DFT results

Formula & Symmetry & System & Functional & Remark & Result & experiment \\
\hline
monoclinic ordered TiTa$_{0.5}$Nb$_{0.5}$C$_2$ & P2/m, monoclinic & - & PET-OMat-S (machine-learned potential) & - & lowest zone-center optical phonon frequency (negative if imaginary) 146.7 cm-1 & - \\
orthorhombic Au$_2$AgCu & Immm, orthorhombic & - & hybrid DFT (HSE06) & - & lowest zone-center optical phonon frequency (negative if imaginary) 74.86 cm-1 & - \\
rhombohedral InWN$_3$ & R3c, rhombohedral & - & DFT (PBEsol) & - & lowest zone-center optical phonon frequency (negative if imaginary) 125.0 cm-1; mean electronic dielectric constant ε$_∞$ 11.86; static refractive index n(0) averaged over directions 3.444; birefringence Δn (n$_e$ − n$_o$) -0.566 & - \\
ferroelectric orthorhombic ZrO$_2$ & - & under biaxial strain of +1% in the (010) plane, other dimensions fixed & DFT (PBEsol) & - & lowest zone-center optical phonon frequency (negative if imaginary) 120.0 cm-1; mean electronic dielectric constant ε$_∞$ 5.513; static refractive index n(0) averaged over directions 2.348 & unstrained ZrO2 (phase not stated): refractive index 2.2 (mean index); unstrained ZrO2 (tetragonal, P42/nmc): electronic permittivity 4.9 (average over directions) \\
ZrV5N6 & P-3m1 & - & PET-OMAD-S (machine-learned potential) & - & lowest zone-center optical phonon frequency (negative if imaginary) -188.1 cm-1 & - \\
tetragonal Cu$_2$ZnSnS$_4$ & I$\bar{4}$, tetragonal & under biaxial strain of +3.6% in the (001) plane, other dimensions fixed & PET-OMAD-S (machine-learned potential) & - & lowest zone-center optical phonon frequency (negative if imaginary) 76.81 cm-1 & - \\
orthorhombic CoB & Cmcm, orthorhombic & applied [010]–[100] shear of +3.38% & MACE-MPA-0 (machine-learned potential) & - & lowest zone-center optical phonon frequency (negative if imaginary) 191.8 cm-1 & - \\
NbBSe & R-3m & -0.75% uniaxial strain along [1-100] & r2SCAN+D3(BJ) & - & lowest zone-center optical phonon frequency (negative if imaginary) 103.9 cm-1 & - \\
tetragonal Zr$_2$Al & I4/mcm, tetragonal & cell parameters taken from Zr$_2$Si & DFT (r2SCAN) & - & lowest zone-center optical phonon frequency (negative if imaginary) 107.6 cm-1 & - \\
triclinic HHgCl$_3$ & P$\bar{1}$, triclinic & - & rVV10 & - & lowest zone-center optical phonon frequency (negative if imaginary) 20.37 cm-1 & - \\
cubic CaSnF$_6$ & Fm$\bar{3}$m, cubic & pressure: 4 GPa & DFT (r2SCAN) & - & lowest zone-center optical phonon frequency (negative if imaginary) -78.66 cm-1; mean electronic dielectric constant ε$_∞$ 1.861; static refractive index n(0) averaged over directions 1.364; birefringence Δn (n$_e$ − n$_o$) 0.000 & - \\
SnPb5Se6 & P-31m & - & optPBE-vdW & - & lowest zone-center optical phonon frequency (negative if imaginary) -50.06 cm-1 & - \\
rhombohedral ordered Hg$_{0.2}$Cd$_{0.8}$Se$_{0.2}$Te$_{0.8}$ & R3m, rhombohedral & biaxially strained by -0.75% in the (0001) plane & DFT (r2SCAN) & - & lowest zone-center optical phonon frequency (negative if imaginary) 17.61 cm-1 & - \\
LiAgTe & F-43m & - & DFT (LDA) & - & lowest zone-center optical phonon frequency (negative if imaginary) 129.9 cm-1 & - \\
tetragonal FeS & P4/nmm, tetragonal & uniaxial strain ∥ [100]: +2% & r2SCAN+D3(BJ) & - & lowest zone-center optical phonon frequency (negative if imaginary) 259.7 cm-1 & - \\
Ti2TaAl3 & Pmmm & - & EAM (force field) & doubtful: it relaxed to a cell whose proportions differ from the given one's by over 8% & lowest zone-center optical phonon frequency (negative if imaginary) -62.84 cm-1 & - \\
monoclinic PbP$_2$O$_6$ & C2/m, monoclinic & - & hybrid DFT (HSE06) & - & lowest zone-center optical phonon frequency (negative if imaginary) -551.5 cm-1 & - \\
SnO & Pmn21 & +0.75% shear strain between [100] and [010] & r2SCAN+rVV10 & - & lowest zone-center optical phonon frequency (negative if imaginary) 103.1 cm-1 & - \\
tetragonal ordered Sn$_{0.125}$Si$_{0.875}$ & I$\bar{4}$2m, tetragonal & pressure: 1 GPa & DFT (PBEsol) & - & lowest zone-center optical phonon frequency (negative if imaginary) 98.35 cm-1; average lattice thermal conductivity at 300 K 33.53 W m⁻¹ K⁻¹; phonon thermal conductivity κ$_{ph}$ in the plane normal to c at 300 K 35.59 W m⁻¹ K⁻¹; lattice thermal conductivity in the c direction at 300 K 29.41 W m⁻¹ K⁻¹; average lattice thermal conductivity of the isotopically pure crystal at 300 K 35.99 W m⁻¹ K⁻¹ & - \\
rhombohedral CdPb$_2$Zn$_2$Se$_5$ & R3m, rhombohedral & cell parameters taken from CdHg$_2$Zn$_2$Se$_5$ & SevenNet-l3i5 (machine-learned potential) & - & lowest zone-center optical phonon frequency (negative if imaginary) -28.81 cm-1 & - \\
L12 MnPt$_3$ & - & biaxially strained by +1% in the (111) plane & DFT (r2SCAN) & - & lowest zone-center optical phonon frequency (negative if imaginary) 113.6 cm-1 & - \\
monoclinic Sr$_9$Te$_2$Se & C2/m, monoclinic & - & MACE-MPA-0 (machine-learned potential) & - & lowest zone-center optical phonon frequency (negative if imaginary) 38.67 cm-1 & - \\
orthorhombic LaNiIn$_2$Si & Imm2, orthorhombic & - & DFT (PBEsol) & - & lowest zone-center optical phonon frequency (negative if imaginary) 20.80 cm-1 & - \\
cubic TiRu$_6$Rh & Fm$\bar{3}$m, cubic & - & PET-OMat-S (machine-learned potential) & - & lowest zone-center optical phonon frequency (negative if imaginary) 52.53 cm-1 & - \\
rhombohedral Mg$_3$Sn$_2$Se$_5$ & R$\bar{3}$m, rhombohedral & - & MACE-MPA-0 (machine-learned potential) & - & lowest zone-center optical phonon frequency (negative if imaginary) 42.67 cm-1 & - \\
orthorhombic Li$_2$AgAuSnS$_4$ & I222, orthorhombic & - & DFT (r2SCAN) & - & lowest zone-center optical phonon frequency (negative if imaginary) -51.53 cm-1; mean electronic dielectric constant ε$_∞$ 5.853; static refractive index n(0) averaged over directions 2.419 & - \\
Bi2Sb2S3Te3 & R-3m & +2.25% shear strain between [1-100] and [0001] & r2SCAN+D3(BJ) & - & lowest zone-center optical phonon frequency (negative if imaginary) 13.57 cm-1 & - \\
orthorhombic ordered NbAs$_{0.125}$P$_{0.875}$ & Cmm2, orthorhombic & biaxially strained by -0.8% in the (010) plane & MACE-MPA-0 (machine-learned potential) & - & lowest zone-center optical phonon frequency (negative if imaginary) 85.48 cm-1 & - \\
BaRh2Sn2 & I4/mmm & - & DFT (r2SCAN) & - & lowest zone-center optical phonon frequency (negative if imaginary) 88.98 cm-1 & - \\
trigonal LaH$_2$I & P$\bar{3}$m1, trigonal & applied [11$\bar{2}$0]–[0001] shear of +3.6% & rVV10 & - & lowest zone-center optical phonon frequency (negative if imaginary) 31.89 cm-1 & - \\
cubic Rh$_2$CuPb & Fm$\bar{3}$m, cubic & - & DFT (PBEsol) & - & lowest zone-center optical phonon frequency (negative if imaginary) 148.7 cm-1 & - \\
monoclinic LiO$_8$ & Cm, monoclinic & - & DFT (PBEsol) & doubtful: the cells may differ in a second way, such as a distortion that only some of them made, so their differences needn't come from the stated change & lowest zone-center optical phonon frequency (negative if imaginary) -41.07 cm-1 & - \\